Simulation summary

[HSE06] baddeleyite-type HfO2, Ti_Hf–N_O center: binding energy (positive if they attract) (Fermi level at mid-gap) = 0.17 eV, binding energy (positive if they attract) (Fermi level at the conduction band's bottom) = -0.64 eV, binding energy (positive if they attract) (between neutral defects) = 0.31 eV